{"formula": "NbO2 (niobium dioxide)", "case": "2D sheet, uniaxial strain εxx = +1.6%, x ∥ shortest lattice vector", "xc": "PW91", "remark": "doubtful: the cells may differ in a second way, such as a distortion that only some of them made, so their differences needn't come from the stated change", "density of states within about 0.2 eV of the Fermi level [states/eV per atom]": 0.663}
{"formula": "MgGeN2 (magnesium germanium nitride)", "sg": "P-6m2", "xc": "PET-OMat-S (machine-learned potential)", "volume [Å³/atom]": 11.4}
{"formula": "W3ReS2Se6", "sg": "Pm", "case": "+0.5% biaxial strain in the (001) plane", "xc": "PBE+D3(BJ)", "density of states within about 0.4 eV of the Fermi level [states/eV per atom]": 0.211, "energy relative to the unstrained cell [meV/atom]": 0.519, "mean in-plane stress, positive in tension [GPa]": 1.056}
{"formula": "Li2HOCl", "sg": "Pnma", "case": "+2.4% (001) biaxial strain", "xc": "DFT (PBEsol)", "mean electron effective mass [m_e]": 0.56}
{"formula": "LaB3O6 (lanthanum metaborate)", "sg": "C2", "xc": "DFT (PBEsol)", "remark": "doubtful: it includes the strain energy of another functional's geometry", "formation energy [eV/atom]": -2.78}
{"formula": "AgZn3", "sg": "P-6m2", "case": "+3.6% biaxial strain in the (0001) plane", "xc": "optB88-vdW", "mean in-plane stress, positive in tension [GPa]": 2.942}
{"formula": "YRu2P2", "sg": "I4/mmm", "case": "uniaxial [001] strain of -1%", "xc": "r2SCAN meta-GGA", "density of states within about 0.2 eV of the Fermi level [states/eV per atom]": 0.342, "energy relative to the unstrained cell [meV/atom]": 1.086, "uniaxial stress, positive in tension [GPa]": -2.178}
{"formula": "CoPtSn4", "sg": "P4/mmm", "xc": "DFT (PBEsol)", "density [g/cm³]": 9.755, "mean distance to the nearest neighbour [Å]": 2.691, "lattice constant a [Å]": 4.422, "lattice constant c [Å]": 6.345, "mean distance from the Pt site to its 8 nearest neighbours [Å]": 2.768}